DFT results

With r²SCAN with HSE06 band edges, we obtain for an interstitial Ta atom (Taᵢ) in zinc-blende Ge₀.₅Si₀.₅ (in the growth limit that most favours this defect) a defect formation energy at mid-gap of 4.83 eV.
With r²SCAN+rVV10 with HSE06 band edges, we obtain for an interstitial C atom (Cᵢ) in 2H-WS₂ (in the growth limit that most favours this defect) a defect formation energy at mid-gap of 3.58 eV.
With r²SCAN+rVV10 with HSE06 band edges, we obtain for Ga incorporated on the Ge sublattice (GaGe) in GeSe₂ (space group Fdd2) (8a position (0, 0, 0), optimal growth conditions for forming this defect) (remark: further charges may be stable) a defect formation energy at mid-gap of 0.35 eV.
Calculations on the Ag vacancy (VAg) in silver niobium oxide AgNb₃O₈ (space group Ibam) (chemical potential limit: equilibrium with host decomposition phases) with r²SCAN with HSE06 band edges (remark: further charges may be stable) yield a defect formation energy at mid-gap of 0.26 eV.
With r²SCAN+rVV10 with HSE06 band edges, we obtain for Sm incorporated on the Hg sublattice (SmHg) in mercury zinc telluride HgZn₂Te₃ (space group Cc) (in the growth limit that most favours this defect) (remark: further charges may be stable) a defect formation energy at mid-gap of 1.83 eV.
Calculations on Cl incorporated on the O sublattice (ClO) in Rb₂(OH)Br (space group P2₁/m) (in the growth limit that most favours this defect) with r²SCAN+rVV10 with HSE06 band edges yield a defect formation energy at mid-gap of 2.74 eV.
With r²SCAN with HSE06 band edges, we obtain for an Ag-on-Cu antisite (AgCu) in silver copper aluminum oxide AgCuAl₂O₄ (space group P6̄m2) (in the growth limit that most favours this defect) a defect formation energy at mid-gap of 0.21 eV.
Calculations on the O vacancy (VO) in potassium scandium oxide KScO₂ (space group R3̄m) (in the growth limit that most favours this defect) with r²SCAN with HSE06 band edges (remark: further charges may be stable) yield a defect formation energy at mid-gap of 0.72 eV.
With r²SCAN with HSE06 band edges, we obtain for a Ga-on-Sb antisite (GaSb) in tetragonal double perovskite Sr₂GaSbO₆ (in the growth limit that most favours this defect) a defect formation energy at mid-gap of 2.05 eV.
Calculations on C incorporated on the As sublattice (CAs) in YZnAsO (space group P4/nmm) (in the growth limit that most favours this defect) with r²SCAN with HSE06 band edges yield a defect formation energy at mid-gap of 2.59 eV.
Calculations on O vacancy in C19H9F6O3P (space group R-3c) (in equilibrium with the phases into which the crystal would decompose) with r²SCAN+rVV10 with HSE06 band edges yield a defect formation energy at mid-gap of 0.72 eV.
Calculations on N incorporated on the O sublattice (NO) in rubidium bismuth chromium oxide RbBiCr₄O₁₄ (space group P2₁/c) (Wyckoff position 4e at (0.31, 0.1, 0.8), chemical potentials fixed by the host's decomposition products) with r²SCAN with HSE06 band edges (remark: further charges may be stable) yield a defect formation energy at mid-gap of 4.85 eV.
With r²SCAN+rVV10 with HSE06 band edges, we obtain for Sb on Zn's site in Ba2ZnSb2 (space group Ibam) (in the growth that favours it most) (remark: further charges may be stable) a defect formation energy at mid-gap of 1.41 eV.
Calculations on interstitial Mg in Mg4Sb2O9 (space group P-3c1) (in the growth that favours it most) with r²SCAN with HSE06 band edges (remark: further charges may be stable) yield a defect formation energy at mid-gap of 0.96 eV.
Calculations on a Cs-on-K antisite (CsK) in CsK₂Ho(PO₄)₂ (space group P3̄m1) (in the growth limit that most favours this defect) with r²SCAN with HSE06 band edges yield a defect formation energy at mid-gap of 0.18 eV.
With r²SCAN with HSE06 band edges, we obtain for a Sr self-interstitial (Srᵢ) in α-SrSiO₃ (in the growth limit that most favours this defect) (remark: further charges may be stable) a defect formation energy at mid-gap of 0.04 eV.